Formula	Symmetry	System	Functional	Remark	Result
amorphous In-Ga-Zn oxide (In:Ga:Zn = 1:2:1)	-	In atom (neighbours O at 2.09, 2.11, 2.15, 2.17 and 2.34 Å; nearest metal Ga at 3.04 Å; 4.83 Å from the defect) at an O vacancy holding two H (charge +1; as H2; the missing O was bonded to 1 In, 1 Ga and 1 Zn; nearest metals Ga at 2.0 Å, Zn at 2.0 Å, In at 2.9 Å, Ga at 3.1 Å and Ga at 3.2 Å)	LAK on r2SCAN geometries	a learned potential made the glass; this form is never the stable one in HSE06	integrated s spin density within the atom's PAW sphere 0.003 electrons; p-electron spin moment of the atom within its PAW sphere 0.000 electrons; d spin density integrated over the atom's PAW sphere 0.000 electrons
CH2NCH* → CH2N* + CH* step on ruthenium/silicon-terminated CsCl-type RuSi(110)	-	-	RPBE//rev-vdW-DF2	not checked against measurements	energy change of the surface reaction, each species adsorbed on its own -0.15 eV
zinc-blende AlAs	F-43m	interstitial Pd	DD-RSH-CAM	a lower state may be missing; this method missed its lab check on levels	E_ZPL (electron capture, initial charge +1) 1.85 eV; relaxation energy E_rel (electron capture, initial charge +1) 0.25 eV; free-to-bound emission peak (radiative electron capture, initial q = +1) 1.61 eV; full width at half maximum of the emission band at 300 K for electron capture at charge +1 0.28 eV
decomposition of adsorbed Al(C2H5)3F to adsorbed Al(C2H5)2F and adsorbed C2H5 on Al/Rh-terminated RhAl(110)	-	-	harmonic transition-state theory on rev-vdW-DF2	this method missed its lab check on barriers	log10(k_rev/s⁻¹) at 300 °C, per site at unit coverages 6.8